DFT results

We ran DFT-PBEsol on Ir4Ni4Ge3Si5 (Pm) and found that its cell volume per atom is 13.6 Å³ per atom. We ran GLLB-SC on AlGa2As3 (P3m1, No. 156) and found that its calculated E_g^dir is 1.411 eV. When Ge2OF2 (C2/m, No. 12) is calculated with DFT (LDA) (remark: doubtful: it includes the strain energy of another functional's geometry), the ΔE_f is -1.91 eV/atom. When MgAl2CGe (P3m1) is calculated with WC, the calculated bandgap is 0.00 eV. When rock-salt LaSb (Fm-3m) (+1% biaxial strain in the (001) plane) is calculated with DFT-PBEsol, the total energy per atom referenced to zero strain is 2.831 meV/atom and the mean in-plane normal stress in the tension-positive convention is 1.469 GPa. When TaGe (F-43m, No. 216) is calculated with PET-OMAD-S (machine-learned potential) (remark: without LO-TO splitting), the highest Γ-point phonon frequency is 245 cm⁻¹. We ran revPBE on ordered Ta0.5Nb0.5Mo0.5W0.5N2 (Pmm2, No. 25) (sheared by +4.5% between the [100] and [010] axes) and found that its D(E) averaged from about 0.2 eV below to about 0.2 eV above E_F is 0.398 states/eV per atom. We ran DFT-PBE on RuSi2 (Fm-3m, No. 225) and found that its D(E) averaged from about 0.2 eV below to about 0.2 eV above E_F is 0.777 states/eV per atom and its average Fermi velocity is 5.314 10⁵ m/s. We ran DFT-PBEsol on Bi2O2Te (I4/mmm, No. 139) and found that its cell volume per atom is 19.9 Å³ per atom. We ran rev-vdW-DF2 on RuAsSb (Pmn21, No. 31) (remark: without LO-TO splitting) and found that its highest Γ-point phonon frequency is 275 cm⁻¹. We ran DFT-PBEsol on CuIn (Imma, No. 74) and found that its D(E) averaged from about 0.2 eV below to about 0.2 eV above E_F is 0.277 states/eV per atom and its average Fermi velocity is 10.77 10⁵ m/s. We ran DFT-PBE on Cu2SnS3 (Cm, No. 8) (Cm site ordering) and found that its D(E) averaged from about 0.4 eV below to about 0.4 eV above E_F is 0.408 states/eV per atom and its total energy with respect to the Cc-ordered phase is 57.08 meV/atom. We ran DFT-PBEsol on Mn2Ni4ZnGe (C2/m, No. 12) (-2.4% strain applied along the [001] axis) and found that its cell volume per atom is 11.5 Å³ per atom. We ran DFT-PBEsol on SnGe (P-6m2) (+3% biaxial strain in the (11-20) plane) and found that its lattice parameter a is 4.386 Å, its cell length c is 7.318 Å, its ρ is 5.336 g/cm³, its nearest-neighbor distance averaged over all atoms is 2.595 Å, its distance from tin to the closest atom in its first coordination shell is 2.668 Å and its longest Sn–X distance (X = first-shell neighbor) is 2.907 Å. We ran WC on ZrMoPd6 (Pmm2, No. 25) and found that its calculated bandgap is 0.00 eV. We ran HSE03 on In3Ga2AlP6 (Cm, No. 8) and found that its calculated bandgap is 1.78 eV.